{"formula": "Pt9GaSn2", "sg": "P-3m1", "xc": "PET-OMat-S (machine-learned potential)", "bulk modulus [GPa]": 196}
{"formula": "Fe5Co4Pd", "sg": "P4/mmm", "xc": "SevenNet-0 (machine-learned potential)", "remark": "doubtful: it relaxed to a cell whose proportions differ from the given one's by over 8%", "bulk modulus [GPa]": 104}
{"formula": "W4TaMo3", "sg": "Pm", "xc": "EAM (force field)", "bulk modulus [GPa]": 262}
{"formula": "Cd2Zn2PbGeO8", "sg": "Pmm2", "xc": "MACE-MPA-0+D3(BJ) (machine-learned potential)", "bulk modulus [GPa]": 132}
{"formula": "LaMg2In9", "sg": "P-3m1", "xc": "PET-OMAD-S (machine-learned potential)", "bulk modulus [GPa]": 43}
{"formula": "lonsdaleite (carbon)", "xc": "PBEsol", "bulk modulus [GPa]": 452, "experimental value": "C (diamond, Fd-3m): bulk modulus = 420 GPa (single crystal)"}
{"formula": "NiAgIn4", "sg": "I422", "xc": "MACE-MPA-0 (machine-learned potential)", "bulk modulus [GPa]": 59}
{"formula": "Al4As3P", "sg": "P-43m", "xc": "PET-OMAD-S+D3(BJ) (machine-learned potential)", "bulk modulus [GPa]": 77}
{"formula": "SnGeSi6O16", "sg": "C2/m", "xc": "rigid-ion Morse (force field)", "bulk modulus [GPa]": 293}
{"formula": "Si3GeN4O2", "sg": "P1", "xc": "SevenNet-0 (machine-learned potential)", "bulk modulus [GPa]": 117}
{"formula": "SnC2Si9", "sg": "P3", "xc": "MACE-MPA-0 (machine-learned potential)", "bulk modulus [GPa]": 67}
{"formula": "InGaAl4As6", "sg": "C222", "xc": "PBEsol", "bulk modulus [GPa]": 69}
{"formula": "Al2SiO5", "sg": "Cmcm", "xc": "PBEsol", "bulk modulus [GPa]": 222, "experimental value": "Al2SiO5 (sillimanite, Pnma): bulk modulus = 170.8 GPa (298 K, adiabatic, isotropic average)"}
{"formula": "TiTaCo2Si2", "sg": "Pmn21", "xc": "MACE-MPA-0 (machine-learned potential)", "bulk modulus [GPa]": 222}
{"formula": "Na3SbSe3S", "sg": "R3m", "xc": "PET-OMat-S (machine-learned potential)", "bulk modulus [GPa]": 18}
{"formula": "Pb4S3Se", "sg": "Pmmm", "xc": "r2SCAN", "bulk modulus [GPa]": 56}